{"formula": "GaPd2Cu", "sg": "Fm-3m", "xc": "r2SCAN+rVV10", "average volume per atom [Å³/atom]": 14}